crystal	space group	system	theory	remark	result
LiH₄PCO₃	P2₁/c, monoclinic	-	SCAN+rVV10	doubtful: it includes the strain energy of another functional's geometry	formation energy -1.40 eV atom⁻¹
Cu₂ScYO₄	P3̄m1, trigonal	-	DFT (r2SCAN)	-	volume 14.0 Å³ per atom
Nb₄TaN₅	Cm, monoclinic	substitutional O impurity at the N site (site 4 of 5), 6.67% O substitution	DFT (r2SCAN)	-	unit cell dimension a 7.705 Å; lattice parameter b 2.949 Å; unit-cell parameter c 10.05 Å; avg. dopant–NN distance (6 neighbors) 2.254 Å; relative change in mean atomic volume 0.099 %
GaCsSe₂	C2/c, monoclinic	substitutional Si impurity at the Ga site, 1/8 substitution	MS0	doubtful: it includes the strain energy of another functional's geometry	substitutional energy 2.11 eV